Formula & Symmetry & Case & Theory & Remark & Result \\
\hline
monoclinic NaYCoWO$_6$ & P2$_1$, No. 4 & neutral vacant Y site ($\mathrm{Va_{Y}}$), 40-atom simulation cell & HSE06 & doubtful & calculated widest band gap in the vicinity of the Fermi level 1.444 eV \\
trigonal Ga$_6$PAs$_5$ & P31m, No. 157 & - & PBEsol+D3(BJ) & - & calculated widest band gap in the vicinity of the Fermi level 0.662 eV; calculated E$_{gap}$ (HOMO-LUMO) 0.662 eV \\